When K2SeSnTe [#11] is calculated with hybrid DFT (HSE06), the density is 3.360 g/cm³, the mean distance to the nearest neighbour is 2.946 Å, the lattice constant a is 9.251 Å, the lattice constant b is 4.485 Å, the lattice constant c is 9.850 Å and the β of the conventional cell is 102.6 °.
When Pb2Sn2Te3Se [Cm] is calculated with r2SCAN+rVV10, the density is 7.258 g/cm³, the mean distance to the nearest neighbour is 2.896 Å, the lattice constant a is 13.09 Å, the lattice constant b is 9.086 Å, the lattice constant c is 9.071 Å and the β of the conventional cell is 109.2 °.
We ran hybrid DFT (HSE06) on Cs2MgBr4 [I4/mmm] and found that its density is 3.846 g/cm³, its mean distance to the nearest neighbour is 2.975 Å, its lattice constant a is 5.441 Å, its lattice constant c is 17.79 Å and its mean distance from Br to its nearest neighbour is 2.691 Å.
When FeO3Pt [#65] is calculated with DFT (r2SCAN), the density is 9.120 g/cm³, the mean distance to the nearest neighbour is 1.951 Å, the lattice constant a is 6.903 Å, the lattice constant b is 9.913 Å, the lattice constant c is 3.182 Å and the mean distance from Fe to its 4 nearest neighbours is 1.988 Å.
When Nb4Pd4SiGe3 [Pm] is calculated with DFT (r2SCAN), the density is 9.214 g/cm³, the mean distance to the nearest neighbour is 2.526 Å, the lattice constant a is 6.541 Å, the lattice constant b is 3.787 Å, the lattice constant c is 7.591 Å and the β of the conventional cell is 90.07 °.
When GeNb4Pd4Si3 [#6] is calculated with DFT (r2SCAN), the density is 8.647 g/cm³, the mean distance to the nearest neighbour is 2.509 Å, the lattice constant a is 6.492 Å, the lattice constant b is 3.761 Å, the lattice constant c is 7.504 Å and the β of the conventional cell is 90.02 °.
When La4Hf2TiO12 [R-3] is calculated with hybrid DFT (HSE06), the density is 7.725 g/cm³, the mean distance to the nearest neighbour is 2.083 Å, the lattice constant a is 5.706 Å, the lattice constant c is 26.36 Å, the mean distance from Ti to its 6 nearest neighbours is 1.974 Å and the mean distance from Hf to its 6 nearest neighbours is 2.079 Å.
We ran DFT (PBEsol) on MnRe3Au4Ga8 [Fmm2] and found that its density is 12.95 g/cm³, its mean distance to the nearest neighbour is 2.577 Å, its lattice constant a is 5.630 Å, its lattice constant b is 13.15 Å, its lattice constant c is 13.57 Å and its mean distance from Mn to its 12 nearest neighbours is 2.728 Å.
We ran DFT (r2SCAN) on Hf3O [#167] and found that its density is 13.47 g/cm³, its mean distance to the nearest neighbour is 2.235 Å, its lattice constant a is 5.558 Å, its lattice constant c is 15.24 Å and its mean distance from Hf to its 2 nearest neighbours is 2.235 Å.
When Ca2Ga4Ge4LaY [#12] is calculated with DFT (r2SCAN), the density is 5.341 g/cm³, the mean distance to the nearest neighbour is 2.681 Å, the lattice constant a is 19.75 Å, the lattice constant b is 4.140 Å, the lattice constant c is 7.151 Å and the β of the conventional cell is 111.1 °.
When Ag2Cr3O16Sc2W [#115] is calculated with hybrid DFT (HSE06), the density is 4.847 g/cm³, the mean distance to the nearest neighbour is 1.769 Å, the lattice constant a is 7.093 Å, the lattice constant c is 6.139 Å, the mean distance from Cr to its 4 nearest neighbours is 1.635 Å and the mean distance from W to its 4 nearest neighbours is 1.782 Å.
We ran DFT (r2SCAN) on Ba2Nb3O12Pb2Ta [#107] and found that its density is 8.195 g/cm³, its mean distance to the nearest neighbour is 2.192 Å, its lattice constant a is 5.765 Å, its lattice constant c is 16.35 Å, its mean distance from Ta to its 6 nearest neighbours is 2.019 Å and its mean distance from Nb to its 6 nearest neighbours is 2.047 Å.